Within DFT-LDA, HfZrCl8 [#3] is found to have a formation energy per atom of -2.04 eV per atom.